compound; symmetry; case; method; remark; result
trigonal Sr3P2As4Cl4; P3m1, trigonal; -; rev-vdW-DF2; doubtful; N(E) within ~0.4 eV of EF 0.431 states/eV per atom
cubic RuPtAgAl; F-43m, cubic; -; PBEsol; -; N(E) within ~0.4 eV of EF 0.863 states/eV per atom
tetragonal ScMn2AlAs; I4mm, tetragonal; spin polarization neglected; PBEsol; -; "N(E) within ~0.4 eV of EF 1.441 states/eV per atom; energy relative to the FM-initialized state 309.9 meV per Mn atom"
ZrTiSn2S8; P2/m; -; PBE; -; N(E) within ~0.4 eV of EF 0.148 states/eV per atom